bare Co(0001), H2O adsorbed on a full inhibitor layer of aniline (bound by aniline → C6H6N* + ½ H2; 2.0 per nm²), 1.47 nm² cell by r2SCAN+rVV10 (remark: includes a rearrangement of the surface) → d(H_ads–N_surf), shortest 2.20 angstrom, d(O_ads–H_surf), shortest 2.13 angstrom, Bader net charge of the adsorbate -0.06 e
amorphous Si3N4 with 4.3 NH2 and 4.3 NH per nm², HCOOH adsorbed, 1.16 nm² cell by r2SCAN+rVV10 (remark: one patch of a glass that a learned potential made; the slab has a lower form) → d(H_ads–N_surf), shortest 1.51 angstrom, d(O_ads–H_surf), shortest 1.86 angstrom, maximum O-H bond elongation upon adsorption 10 %, Bader net charge of the adsorbate -0.11 e